Calculated properties

1. SiO$_{2}$-covered Si(110), O atom (bonded to 2 Si at 1.61 Å with an angle of 145°; 3.5 Å from the defect's centre; 5.0 Å into the amorphous SiO2 from the interface) at an O vacancy (charge 0; 3.4 Å into the amorphous SiO2 from the interface) in a stack: HSE06 ΔSCF (remark: atoms' shifts narrowly missed their lab check; one small model of the interface) O 1s BE shift vs. the same atom without the defect -0.10 eV
2. atomic H adsorbed on AlN(10-10), with one OH on each top Al and one H on each top N, coverage 1.08 per nm²: r²SCAN+rVV10 (remark: not checked against measurements; the surface is metastable, as it has a lower form) adsorption energy E$_{ads}$ (negative = exothermic) -0.12 eV, binding energy relative to ½ H$_{2}$ (negative = more stable than ½ H$_{2}$) 2.21 eV
3. gas-phase DEA reaction CHFBr + e⁻ → CHBr⁻ + F: CCSD(T)//ωB97X-D3(BJ) (remark: not checked against measurements) 0 K thermochemical limit for the reaction 3.29 eV
4. gas-phase dissociation BMe2(OH2) → BMe2 + H2O: PBE0-D3(BJ)//ωB97X-D3(BJ) (remark: not checked against measurements) 0 K bond dissociation energy 0.23 eV
5. isolated neutral Pd–Lu atom pair, lowest electronic state found, spin-unrestricted: scalar-relativistic r²SCAN net number of unpaired electrons at 0.8 Å 3, net number of unpaired electrons at 0.9 Å 3, net number of unpaired electrons at 1 Å 1, net number of unpaired electrons at 1.1 Å 1, net number of unpaired electrons at 1.2 Å 1, net number of unpaired electrons at 1.3 Å 1
6. wz-GaN with a cation-site Gd concentration of 33.3%, (0001) film at +3% biaxial strain, one quasi-random Ga32Gd16N48 cell, single domain: DFT-LDA (remark: not checked against measurements) stiffness tensor element c$_{11}$ 211 GPa, stiffness tensor element c$_{12}$ 107 GPa, stiffness tensor element c$_{13}$ 106 GPa, stiffness tensor element c$_{33}$ 206 GPa, stiffness tensor element c$_{44}$ 70 GPa
7. a-In–Ga–Zn–O with cation ratio In:Ga:Zn = 4:1:1, Ga atom (bonded to 4 O; 2.37 Å from the defect) at interstitial H (charge -1; as a hydroxyl; nearest metals Ga at 2.4 Å, In at 2.6 Å, In at 2.7 Å, In at 2.8 Å and In at 3.2 Å): r2SCAN meta-GGA (remark: not checked against measurements; a learned potential made the glass; metals trap two of the electrons, and in HSE06 such forms are almost never as stable as charge +1; includes a lasting rearrangement of the glass; without the cell's charged background, about 0.2 eV higher per unit of positive charge; with the core hole its sign may differ) initial-state ΔBE(Ga 1s) vs. the Ga mean in the defect-free film 0.25 eV, initial-state chemical shift of the Ga 1s XPS binding energy from the same atom's defect-free value 0.36 eV
8. a-In-Zn-O (cation ratio In:Zn = 1:5), O atom (bonded to 1 In and 2 Zn; 1.63 Å from the defect) at interstitial H (charge -1; as a hydroxyl; nearest metals Zn at 2.4 Å, Zn at 2.5 Å, In at 2.6 Å, Zn at 2.7 Å and In at 2.9 Å): r2SCAN meta-GGA (remark: not checked against measurements; a learned potential made the glass; it may ionize in a larger cell; metals trap two of the electrons, and in HSE06 such forms are almost never as stable as charge +1; without the cell's charged background, about 0.2 eV higher per unit of positive charge; with the core hole its sign may differ) initial-state ΔBE(O 1s) vs. the O mean in the defect-free film -0.60 eV, initial-state chemical shift of the O 1s XPS binding energy from the same atom's defect-free value -0.03 eV
9. the reaction Rh(CH3)Cl2* + H* → RhCl2* + CH4* on Rh(111): harmonic transition-state theory on rev-vdW-DF2 (remark: this method missed its lab check on barriers) log10 k$_{fwd}$ (s⁻¹ per site, unit coverages) at 200 °C 6.0, log10 k$_{fwd}$ (s⁻¹ per site, unit coverages) at 300 °C 7.2, log10 k$_{fwd}$ (s⁻¹ per site, unit coverages) at 400 °C 8.0, log10 of the backward rate constant in site⁻¹ s⁻¹ at 300 °C and unit coverages 4.4
10. reaction SiH4* + I* → SiH3* + HI* on Si-terminated ZrSi2(021) (axes c < a < b): rev-vdW-DF2 (remark: this method missed its lab check) activation energy E$_{a}$ (reference: reactants adsorbed separately) 1.55 eV
11. free-standing HfO$_{2}$(111) (cubic P$\bar{4}$3m parent phase, thickness of 5 cation layers), with 2 H2O taken up on each face per 44 Å² cell: r²SCAN+rVV10 (remark: not checked against measurements; the film left that phase as it relaxed, and what it became depends on the search; sensitive to the arrangement of H) average bond length of 3-fold coordinated O at the surface with the lower vacuum level 2.12 Å, mean net Bader charge of O with 3 nearest-neighbor cations at the face with the lower E$_{vac}$ -1.33 e, average bond length of 4-fold coordinated O at the surface with the lower vacuum level 2.24 Å, mean net Bader charge of O with 4 nearest-neighbor cations at the face with the lower E$_{vac}$ -1.35 e, mean bond distance of OH attached to 1 cation on the side with the lower vacuum level 2.01 Å, atoms-in-molecules (AIM) charge averaged over OH species bonded to 1 cation on the face with the lower-lying vacuum level -0.66 e
12. diamond cubic Si (space group Fd-3m), Co on Si's site, charge 0, spin 1/2, about C3v symmetry, nucleus: Si with 1 Co at 2.33 Å and 3 Si at 2.34 to 2.38 Å, 2.33 Å from the atom with the most spin, mean of 3 alike: PBEsol on HSE06 geometries (remark: not fully relaxed; another electronic state than HSE06's; may be spin-contaminated) spin density integrated over the atom's Voronoi cell 0.017 electrons